Compound  Symmetry  Theory  Result
Cd2TeSe  P-4m2  r2SCAN+rVV10  root-mean-square displacement of Cd along one axis at 0 K 0.049 angstrom; root-mean-square displacement of Te along one axis at 0 K 0.043 angstrom; root-mean-square displacement of Se along one axis at 0 K 0.047 angstrom
tetragonal NiAs2O4  P42/mbc  r2SCAN+U  root-mean-square displacement of Ni along one axis at 0 K 0.040 angstrom; root-mean-square displacement of As along one axis at 0 K 0.039 angstrom; root-mean-square displacement of O along one axis at 0 K 0.059 angstrom
tetragonal AlTiIr2  I4/mmm  r²SCAN  root-mean-square displacement of Ir along one axis at 0 K 0.029 angstrom; root-mean-square displacement of Ti along one axis at 0 K 0.040 angstrom; root-mean-square displacement of Al along one axis at 0 K 0.048 angstrom
orthorhombic TaInZn2N4  Pmn21  r²SCAN  root-mean-square displacement of Zn along one axis at 0 K 0.042 angstrom; root-mean-square displacement of In along one axis at 0 K 0.035 angstrom; root-mean-square displacement of Ta along one axis at 0 K 0.027 angstrom; root-mean-square displacement of N along one axis at 0 K 0.052 angstrom
Hg(OH)F  P212121  r²SCAN  root-mean-square displacement of Hg along one axis at 0 K 0.039 angstrom; root-mean-square displacement of O along one axis at 0 K 0.064 angstrom; root-mean-square displacement of H along one axis at 0 K 0.121 angstrom; root-mean-square displacement of F along one axis at 0 K 0.074 angstrom
MgB4O7  Cmcm  r²SCAN  root-mean-square displacement of Mg along one axis at 0 K 0.049 angstrom; root-mean-square displacement of B along one axis at 0 K 0.048 angstrom; root-mean-square displacement of O along one axis at 0 K 0.047 angstrom
tetragonal La4Si2O7S3  I41/amd  r²SCAN  root-mean-square displacement of La along one axis at 0 K 0.034 angstrom; root-mean-square displacement of Si along one axis at 0 K 0.041 angstrom; root-mean-square displacement of O along one axis at 0 K 0.057 angstrom; root-mean-square displacement of S along one axis at 0 K 0.056 angstrom
orthorhombic ScZnSr2O5  Cmc21  r²SCAN  root-mean-square displacement of Sr along one axis at 0 K 0.040 angstrom; root-mean-square displacement of Zn along one axis at 0 K 0.044 angstrom; root-mean-square displacement of Sc along one axis at 0 K 0.045 angstrom; root-mean-square displacement of O along one axis at 0 K 0.059 angstrom
monoclinic Ti7Ga2O6  C2/m  r²SCAN  root-mean-square displacement of Ga along one axis at 0 K 0.039 angstrom; root-mean-square displacement of Ti along one axis at 0 K 0.040 angstrom; root-mean-square displacement of O along one axis at 0 K 0.051 angstrom
tetragonal tantalum monophosphide  I41md  r²SCAN  root-mean-square displacement of Ta along one axis at 0 K 0.026 angstrom; root-mean-square displacement of P along one axis at 0 K 0.041 angstrom
orthorhombic silicon monotelluride  Cmc21  r2SCAN+rVV10  root-mean-square displacement of Si along one axis at 0 K 0.052 angstrom; root-mean-square displacement of Te along one axis at 0 K 0.043 angstrom
tetragonal AgHf2  I4/mmm  r²SCAN  root-mean-square displacement of Hf along one axis at 0 K 0.030 angstrom; root-mean-square displacement of Ag along one axis at 0 K 0.042 angstrom